DFT results

Formula, Symmetry, Case, Method, High-frequency dielectric constant used as input to AMSET
Tl2SiTe3, Pnma, "temperature: 600, bands: hse06, carriers: electrons, doping: 19", perturbation theory (r2SCAN), 12.6